With HSE06 + SOC, we obtain for conduction-band electrons in ordered BaSe₀.₅S₀.₅ (#166) a Seebeck coefficient S at T = 900 K and doping concentration 1e+18 cm⁻³ of -640 μV K⁻¹, a Seebeck coefficient S at T = 900 K and doping concentration 1e+19 cm⁻³ of -442 μV K⁻¹, a Seebeck coefficient S at T = 900 K and doping concentration 1e+20 cm⁻³ of -249 μV K⁻¹ and a Seebeck coefficient S at T = 900 K and doping concentration 1e+21 cm⁻³ of -92 μV K⁻¹. Calculations on conduction-band electrons in Mg₆Ge₂Si (#71) with r²SCAN + SOC (remark: The undoped crystal's own electrons and holes change the coefficient by 10 μV/K or more up to 10¹⁹ per cm³ at 600 K and up to 10¹⁹ at 900 K, and the second set's often at heavier doping and lower temperature too. Those values hang on the gap, and on giving electrons and holes the same relaxation time. r2SCAN usually makes a gap too narrow. HSE06 gives these bands a gap of 0.47 eV) yield a Seebeck coefficient S at T = 900 K and doping concentration 1e+18 cm⁻³ of -57 μV K⁻¹, a Seebeck coefficient S at T = 900 K and doping concentration 1e+19 cm⁻³ of -188 μV K⁻¹, a Seebeck coefficient S at T = 900 K and doping concentration 1e+20 cm⁻³ of -212 μV K⁻¹ and a Seebeck coefficient S at T = 900 K and doping concentration 1e+21 cm⁻³ of -95 μV K⁻¹. Calculations on conduction-band electrons in NaKS₂O₇ (#2) with HSE06 + SOC yield a Seebeck coefficient S at T = 900 K and doping concentration 1e+18 cm⁻³ of -563 μV K⁻¹, a Seebeck coefficient S at T = 900 K and doping concentration 1e+19 cm⁻³ of -366 μV K⁻¹ and a Seebeck coefficient S at T = 900 K and doping concentration 1e+20 cm⁻³ of -179 μV K⁻¹. Calculations on conduction-band electrons in Cu₃Ag₃P₂S₈ (#1) with r²SCAN + SOC yield a Seebeck coefficient S at T = 900 K and doping concentration 1e+18 cm⁻³ of -521 μV K⁻¹, a Seebeck coefficient S at T = 900 K and doping concentration 1e+19 cm⁻³ of -330 μV K⁻¹, a Seebeck coefficient S at T = 900 K and doping concentration 1e+20 cm⁻³ of -179 μV K⁻¹ and a Seebeck coefficient S at T = 900 K and doping concentration 1e+21 cm⁻³ of -103 μV K⁻¹. With HSE06 + SOC, we obtain for conduction-band electrons in Nb₈SrO₁₄ (#55) a Seebeck coefficient S at T = 900 K and doping concentration 1e+18 cm⁻³ of -464 μV K⁻¹, a Seebeck coefficient S at T = 900 K and doping concentration 1e+19 cm⁻³ of -458 μV K⁻¹, a Seebeck coefficient S at T = 900 K and doping concentration 1e+20 cm⁻³ of -275 μV K⁻¹ and a Seebeck coefficient S at T = 900 K and doping concentration 1e+21 cm⁻³ of -99 μV K⁻¹. With r²SCAN + SOC, we obtain for hole carriers in hexagonal CdTe (remark: The undoped crystal's own electrons and holes change the coefficient by 10 μV/K or more up to 10¹⁸ per cm³ at 900 K, and the second set's often at heavier doping and lower temperature too. Those values hang on the gap, and on giving electrons and holes the same relaxation time. r2SCAN usually makes a gap too narrow. HSE06 gives these bands a gap of 1.32 eV) a Seebeck coefficient S at T = 900 K and doping concentration 1e+18 cm⁻³ of 617 μV K⁻¹, a Seebeck coefficient S at T = 900 K and doping concentration 1e+19 cm⁻³ of 430 μV K⁻¹, a Seebeck coefficient S at T = 900 K and doping concentration 1e+20 cm⁻³ of 239 μV K⁻¹ and a Seebeck coefficient S at T = 900 K and doping concentration 1e+21 cm⁻³ of 88 μV K⁻¹. With HSE06 + SOC, we obtain for hole carriers in TiGe₂O₆ (#15) a Seebeck coefficient S at T = 900 K and doping concentration 1e+18 cm⁻³ of 826 μV K⁻¹, a Seebeck coefficient S at T = 900 K and doping concentration 1e+19 cm⁻³ of 628 μV K⁻¹, a Seebeck coefficient S at T = 900 K and doping concentration 1e+20 cm⁻³ of 430 μV K⁻¹ and a Seebeck coefficient S at T = 900 K and doping concentration 1e+21 cm⁻³ of 233 μV K⁻¹. Calculations on holes in SmPdAs (P63mc) with r²SCAN + SOC (remark: The undoped crystal's own electrons and holes change the coefficient by 10 μV/K or more up to 10²⁰ per cm³ at 300 K, up to 10²⁰ at 600 K and up to 10²¹ at 900 K, and the second set's often at heavier doping and lower temperature too. Those values, of which some even have their sign reversed, hang on the overlap, and on giving electrons and holes the same relaxation time. r2SCAN can close a real gap. In the DFT code and without spin-orbit coupling, HSE06 gives these bands no gap) yield a Seebeck coefficient S at T = 900 K and doping concentration 1e+18 cm⁻³ of -7 μV K⁻¹, a Seebeck coefficient S at T = 900 K and doping concentration 1e+19 cm⁻³ of -7 μV K⁻¹, a Seebeck coefficient S at T = 900 K and doping concentration 1e+20 cm⁻³ of -2 μV K⁻¹ and a Seebeck coefficient S at T = 900 K and doping concentration 1e+21 cm⁻³ of 34 μV K⁻¹. Calculations on hole carriers in Ga₂Se₅ (#87) with r²SCAN + SOC yield a Seebeck coefficient S at T = 900 K and doping concentration 1e+18 cm⁻³ of 770 μV K⁻¹, a Seebeck coefficient S at T = 900 K and doping concentration 1e+19 cm⁻³ of 572 μV K⁻¹, a Seebeck coefficient S at T = 900 K and doping concentration 1e+20 cm⁻³ of 374 μV K⁻¹ and a Seebeck coefficient S at T = 900 K and doping concentration 1e+21 cm⁻³ of 176 μV K⁻¹. Calculations on electrons in MgZnSn2As4 (I-4) with r²SCAN + SOC (remark: The undoped crystal's own electrons and holes change the coefficient by 10 μV/K or more up to 10¹⁸ per cm³ at 900 K, and the second set's often at heavier doping and lower temperature too. Those values hang on the gap, and on giving electrons and holes the same relaxation time. r2SCAN usually makes a gap too narrow. HSE06 gives these bands a gap of 0.93 eV) yield a Seebeck coefficient S at T = 900 K and doping concentration 1e+18 cm⁻³ of -292 μV K⁻¹, a Seebeck coefficient S at T = 900 K and doping concentration 1e+19 cm⁻³ of -182 μV K⁻¹ and a Seebeck coefficient S at T = 900 K and doping concentration 1e+20 cm⁻³ of -134 μV K⁻¹. Calculations on conduction-band electrons in ZrTe₅ (#63) with HSE06 + SOC yield a Seebeck coefficient S at T = 900 K and doping concentration 1e+18 cm⁻³ of -55 μV K⁻¹, a Seebeck coefficient S at T = 900 K and doping concentration 1e+19 cm⁻³ of -83 μV K⁻¹, a Seebeck coefficient S at T = 900 K and doping concentration 1e+20 cm⁻³ of -204 μV K⁻¹ and a Seebeck coefficient S at T = 900 K and doping concentration 1e+21 cm⁻³ of -106 μV K⁻¹. Calculations on conduction-band electrons in Zn₂Ge₃O₈ (#12) with HSE06 + SOC yield a Seebeck coefficient S at T = 900 K and doping concentration 1e+18 cm⁻³ of -482 μV K⁻¹, a Seebeck coefficient S at T = 900 K and doping concentration 1e+19 cm⁻³ of -287 μV K⁻¹ and a Seebeck coefficient S at T = 900 K and doping concentration 1e+20 cm⁻³ of -117 μV K⁻¹. Calculations on holes in ZnAl2Se3S (P1) with HSE06 + SOC yield a Seebeck coefficient S at T = 900 K and doping concentration 1e+18 cm⁻³ of 784 μV K⁻¹, a Seebeck coefficient S at T = 900 K and doping concentration 1e+19 cm⁻³ of 586 μV K⁻¹, a Seebeck coefficient S at T = 900 K and doping concentration 1e+20 cm⁻³ of 389 μV K⁻¹ and a Seebeck coefficient S at T = 900 K and doping concentration 1e+21 cm⁻³ of 196 μV K⁻¹. Calculations on electrons in InAl3Sb4 (P-43m) with r²SCAN + SOC (remark: The undoped crystal's own electrons and holes change the coefficient by 10 μV/K or more up to 10¹⁸ per cm³ at 900 K, and the second set's often at heavier doping and lower temperature too. Those values hang on the gap, and on giving electrons and holes the same relaxation time. r2SCAN usually makes a gap too narrow. HSE06 gives these bands a gap of 1.27 eV) yield a Seebeck coefficient S at T = 900 K and doping concentration 1e+18 cm⁻³ of -579 μV K⁻¹, a Seebeck coefficient S at T = 900 K and doping concentration 1e+19 cm⁻³ of -397 μV K⁻¹, a Seebeck coefficient S at T = 900 K and doping concentration 1e+20 cm⁻³ of -236 μV K⁻¹ and a Seebeck coefficient S at T = 900 K and doping concentration 1e+21 cm⁻³ of -136 μV K⁻¹. With r²SCAN + SOC, we obtain for conduction-band electrons in Bi₂YLi₃ (#164) (remark: The undoped crystal's own electrons and holes change the coefficient by 10 μV/K or more up to 10²¹ per cm³ at 300 K, up to 10²¹ at 600 K and up to 10²¹ at 900 K, and the second set's often at heavier doping and lower temperature too. Those values hang on the overlap, and on giving electrons and holes the same relaxation time. r2SCAN can close a real gap. HSE06 gives these bands no gap) a Seebeck coefficient S at T = 900 K and doping concentration 1e+18 cm⁻³ of -24 μV K⁻¹, a Seebeck coefficient S at T = 900 K and doping concentration 1e+19 cm⁻³ of -26 μV K⁻¹, a Seebeck coefficient S at T = 900 K and doping concentration 1e+20 cm⁻³ of -41 μV K⁻¹ and a Seebeck coefficient S at T = 900 K and doping concentration 1e+21 cm⁻³ of -87 μV K⁻¹. With r²SCAN + SOC, we obtain for hole carriers in BaPdS₂O₈ (#12) (remark: The undoped crystal's own electrons and holes change the coefficient by 10 μV/K or more up to 10¹⁸ per cm³ at 900 K, and the second set's often at heavier doping and lower temperature too. Those values hang on the gap, and on giving electrons and holes the same relaxation time. r2SCAN usually makes a gap too narrow. HSE06 gives these bands a gap of 3.32 eV; The holes are so heavy that they may hop rather than move in bands, which the calculation assumes) a Seebeck coefficient S at T = 900 K and doping concentration 1e+18 cm⁻³ of 756 μV K⁻¹, a Seebeck coefficient S at T = 900 K and doping concentration 1e+19 cm⁻³ of 599 μV K⁻¹, a Seebeck coefficient S at T = 900 K and doping concentration 1e+20 cm⁻³ of 400 μV K⁻¹ and a Seebeck coefficient S at T = 900 K and doping concentration 1e+21 cm⁻³ of 196 μV K⁻¹. Calculations on conduction-band electrons in Bi₂DyO₄I (#123) with r²SCAN + SOC yield a Seebeck coefficient S at T = 900 K and doping concentration 1e+18 cm⁻³ of -476 μV K⁻¹, a Seebeck coefficient S at T = 900 K and doping concentration 1e+19 cm⁻³ of -281 μV K⁻¹ and a Seebeck coefficient S at T = 900 K and doping concentration 1e+20 cm⁻³ of -112 μV K⁻¹. With r²SCAN + SOC, we obtain for hole carriers in V₂CdO₆ (#12) a Seebeck coefficient S at T = 900 K and doping concentration 1e+18 cm⁻³ of 878 μV K⁻¹, a Seebeck coefficient S at T = 900 K and doping concentration 1e+19 cm⁻³ of 680 μV K⁻¹, a Seebeck coefficient S at T = 900 K and doping concentration 1e+20 cm⁻³ of 482 μV K⁻¹ and a Seebeck coefficient S at T = 900 K and doping concentration 1e+21 cm⁻³ of 283 μV K⁻¹. Calculations on conduction-band electrons in RhSbSe (#198) with r²SCAN + SOC (remark: The undoped crystal's own electrons and holes change the coefficient by 10 μV/K or more up to 10¹⁸ per cm³ at 600 K and up to 10¹⁹ at 900 K, and the second set's often at heavier doping and lower temperature too. Those values, of which some even have their sign reversed, hang on the gap, and on giving electrons and holes the same relaxation time. r2SCAN usually makes a gap too narrow. HSE06 gives these bands a gap of 1.13 eV) yield a Seebeck coefficient S at T = 900 K and doping concentration 1e+18 cm⁻³ of 128 μV K⁻¹, a Seebeck coefficient S at T = 900 K and doping concentration 1e+19 cm⁻³ of -424 μV K⁻¹, a Seebeck coefficient S at T = 900 K and doping concentration 1e+20 cm⁻³ of -406 μV K⁻¹ and a Seebeck coefficient S at T = 900 K and doping concentration 1e+21 cm⁻³ of -211 μV K⁻¹. Calculations on hole carriers in InBiS₂ (#166) with HSE06 + SOC yield a Seebeck coefficient S at T = 900 K and doping concentration 1e+18 cm⁻³ of -5 μV K⁻¹, a Seebeck coefficient S at T = 900 K and doping concentration 1e+19 cm⁻³ of -5 μV K⁻¹, a Seebeck coefficient S at T = 900 K and doping concentration 1e+20 cm⁻³ of -5 μV K⁻¹ and a Seebeck coefficient S at T = 900 K and doping concentration 1e+21 cm⁻³ of -6 μV K⁻¹. With HSE06 + SOC, we obtain for hole carriers in InAsTe₃ (#11) a Seebeck coefficient S at T = 900 K and doping concentration 1e+18 cm⁻³ of -88 μV K⁻¹, a Seebeck coefficient S at T = 900 K and doping concentration 1e+19 cm⁻³ of -74 μV K⁻¹, a Seebeck coefficient S at T = 900 K and doping concentration 1e+20 cm⁻³ of 80 μV K⁻¹ and a Seebeck coefficient S at T = 900 K and doping concentration 1e+21 cm⁻³ of 146 μV K⁻¹. With HSE06 + SOC, we obtain for electrons in MgGa2Te4 (I-4) a Seebeck coefficient S at T = 900 K and doping concentration 1e+18 cm⁻³ of -658 μV K⁻¹, a Seebeck coefficient S at T = 900 K and doping concentration 1e+19 cm⁻³ of -461 μV K⁻¹, a Seebeck coefficient S at T = 900 K and doping concentration 1e+20 cm⁻³ of -275 μV K⁻¹ and a Seebeck coefficient S at T = 900 K and doping concentration 1e+21 cm⁻³ of -130 μV K⁻¹. With r²SCAN + SOC, we obtain for conduction-band electrons in ZnGeN₂ (#14) a Seebeck coefficient S at T = 900 K and doping concentration 1e+18 cm⁻³ of -436 μV K⁻¹, a Seebeck coefficient S at T = 900 K and doping concentration 1e+19 cm⁻³ of -244 μV K⁻¹ and a Seebeck coefficient S at T = 900 K and doping concentration 1e+20 cm⁻³ of -91 μV K⁻¹. Calculations on hole carriers in SnZnSr (#194) with r²SCAN + SOC (remark: The undoped crystal's own electrons and holes change the coefficient by 10 μV/K or more up to 10²⁰ per cm³ at 300 K, up to 10²⁰ at 600 K and up to 10²⁰ at 900 K, and the second set's often at heavier doping and lower temperature too. Those values, of which some even have their sign reversed, hang on the overlap, and on giving electrons and holes the same relaxation time. r2SCAN can close a real gap. HSE06 gives these bands no gap) yield a Seebeck coefficient S at T = 900 K and doping concentration 1e+18 cm⁻³ of -20 μV K⁻¹, a Seebeck coefficient S at T = 900 K and doping concentration 1e+19 cm⁻³ of -19 μV K⁻¹, a Seebeck coefficient S at T = 900 K and doping concentration 1e+20 cm⁻³ of -5 μV K⁻¹ and a Seebeck coefficient S at T = 900 K and doping concentration 1e+21 cm⁻³ of 43 μV K⁻¹. With HSE06 + SOC, we obtain for hole carriers in ZnAgYF₆ (#163) (remark: The holes are so heavy that they may hop rather than move in bands, which the calculation assumes) a Seebeck coefficient S at T = 900 K and doping concentration 1e+18 cm⁻³ of 866 μV K⁻¹, a Seebeck coefficient S at T = 900 K and doping concentration 1e+19 cm⁻³ of 668 μV K⁻¹, a Seebeck coefficient S at T = 900 K and doping concentration 1e+20 cm⁻³ of 469 μV K⁻¹ and a Seebeck coefficient S at T = 900 K and doping concentration 1e+21 cm⁻³ of 269 μV K⁻¹. With HSE06 + SOC, we obtain for conduction-band electrons in Cu₂Mg₂Sr₃Sb₄ (#164) a Seebeck coefficient S at T = 900 K and doping concentration 1e+18 cm⁻³ of -64 μV K⁻¹, a Seebeck coefficient S at T = 900 K and doping concentration 1e+19 cm⁻³ of -441 μV K⁻¹, a Seebeck coefficient S at T = 900 K and doping concentration 1e+20 cm⁻³ of -290 μV K⁻¹ and a Seebeck coefficient S at T = 900 K and doping concentration 1e+21 cm⁻³ of -130 μV K⁻¹. Calculations on conduction-band electrons in K₂S₃ (#36) with r²SCAN + SOC yield a Seebeck coefficient S at T = 900 K and doping concentration 1e+18 cm⁻³ of -640 μV K⁻¹, a Seebeck coefficient S at T = 900 K and doping concentration 1e+19 cm⁻³ of -442 μV K⁻¹, a Seebeck coefficient S at T = 900 K and doping concentration 1e+20 cm⁻³ of -249 μV K⁻¹ and a Seebeck coefficient S at T = 900 K and doping concentration 1e+21 cm⁻³ of -82 μV K⁻¹. Calculations on conduction-band electrons in Ag₂HfP₂O₈ (#147) with HSE06 + SOC yield a Seebeck coefficient S at T = 900 K and doping concentration 1e+18 cm⁻³ of -570 μV K⁻¹, a Seebeck coefficient S at T = 900 K and doping concentration 1e+19 cm⁻³ of -373 μV K⁻¹, a Seebeck coefficient S at T = 900 K and doping concentration 1e+20 cm⁻³ of -186 μV K⁻¹ and a Seebeck coefficient S at T = 900 K and doping concentration 1e+21 cm⁻³ of -51 μV K⁻¹. With r²SCAN + SOC, we obtain for hole carriers in MoZnTeO₆ (#18) a Seebeck coefficient S at T = 900 K and doping concentration 1e+18 cm⁻³ of 845 μV K⁻¹, a Seebeck coefficient S at T = 900 K and doping concentration 1e+19 cm⁻³ of 646 μV K⁻¹, a Seebeck coefficient S at T = 900 K and doping concentration 1e+20 cm⁻³ of 448 μV K⁻¹ and a Seebeck coefficient S at T = 900 K and doping concentration 1e+21 cm⁻³ of 247 μV K⁻¹. Calculations on holes in BiInO3 (Pnma) with r²SCAN + SOC yield a Seebeck coefficient S at T = 900 K and doping concentration 1e+18 cm⁻³ of 820 μV K⁻¹, a Seebeck coefficient S at T = 900 K and doping concentration 1e+19 cm⁻³ of 622 μV K⁻¹, a Seebeck coefficient S at T = 900 K and doping concentration 1e+20 cm⁻³ of 424 μV K⁻¹ and a Seebeck coefficient S at T = 900 K and doping concentration 1e+21 cm⁻³ of 227 μV K⁻¹. Calculations on conduction-band electrons in ordered Sr₀.₅Ca₀.₅S₃ (#5) with r²SCAN + SOC yield a Seebeck coefficient S at T = 900 K and doping concentration 1e+18 cm⁻³ of -727 μV K⁻¹, a Seebeck coefficient S at T = 900 K and doping concentration 1e+19 cm⁻³ of -536 μV K⁻¹, a Seebeck coefficient S at T = 900 K and doping concentration 1e+20 cm⁻³ of -342 μV K⁻¹ and a Seebeck coefficient S at T = 900 K and doping concentration 1e+21 cm⁻³ of -169 μV K⁻¹. Calculations on hole carriers in Sr₂SiSe₂S₂ (#11) with HSE06 + SOC yield a Seebeck coefficient S at T = 900 K and doping concentration 1e+18 cm⁻³ of 706 μV K⁻¹, a Seebeck coefficient S at T = 900 K and doping concentration 1e+19 cm⁻³ of 507 μV K⁻¹, a Seebeck coefficient S at T = 900 K and doping concentration 1e+20 cm⁻³ of 310 μV K⁻¹ and a Seebeck coefficient S at T = 900 K and doping concentration 1e+21 cm⁻³ of 120 μV K⁻¹.